{"formula": "F1 In1 O4 W1", "sg": "C2/m, #12", "xc": "DFT-HSE06", "lattice parameter a [Å]": 9.284, "cell length b [Å]": 7.112, "c-axis lattice parameter [Å]": 8.773}
{"formula": "Nb1 Pd2 Zr3", "sg": "P4/mmm, #123", "case": "(101)-oriented surface, film 12.7 angstroms in thickness", "xc": "BEEF-vdW", "remark": "doubtful: it includes the strain energy of another functional's geometry", "surface energy [J m-2]": 2.00}
{"formula": "Ca1 Cu2 Mg2", "case": "(010)-oriented film, ≈9-Å-thick layer with the outermost Mg substituted by Hg, indices in the ordered crystal's lattice basis", "xc": "DFT-HSE06", "vacuum work function [eV]": 3.28}
{"formula": "InGaBP3", "sg": "Cm", "case": "(010) surface, 7.3 Å film", "xc": "DFT-HSE06", "ionization energy [eV]": 5.64}